At the HSE06 level, orthorhombic Ba2TiS4 [Pnma, orthorhombic] shows a calculated electronic band gap of 2.95 eV.